Computed values

crystal; symmetry; case; theory; remark; result
TiPdSi2; Pmc21; (110) surface, 8.8 Å film; GGA-PBEsol; -; "mean distance to the nearest neighbour 2.457 Å; distance between the film's outermost nuclei 6.980 Å; shortest distance between two atoms 2.375 Å"
Pb2CdS2Se; P3m1; In substituting for Cd, 1 in 4; SevenNet-0 (machine-learned potential); -; substitution energy -0.03 eV
N3Ti2Zr; P-3m1, No. 164; neutral N vacancy (next to 3 Ti and 3 Zr), 24-atom simulation cell; DFT-LDA; -; density of states within about 0.4 eV of the Fermi level 0.405 states/eV per atom
BrCl9I2Li12; C2/m, No. 12; -; DFT-LDA; -; "hole mass (harmonic mean over directions) 0.590 m_e; energy of mixing from Li4Cl3Br and Li4Cl3I in the R-3m structure 1.819 meV/atom"
Ba2HfO6Zr; P4/mmm, No. 123; -; GGA-PBEsol; -; calculated band gap 3.28 eV
SSeSn2; R-3m, No. 166; (11-20)-oriented surface, 8.3 Å thick film; GGA-PBEsol; -; electron affinity 3.82 eV
HfSeTe; P3m1, No. 156; two-dimensional structure, 3 layers thick; rev-vdW-DF2; doubtful: it includes the strain energy of another functional's geometry; cleavage energy 0.34 J/m²
B2 RuAl; Pm-3m; (110) surface, 10.5 Å film; AM05; -; density of states within about 0.2 eV of the Fermi level 0.917 states/eV per atom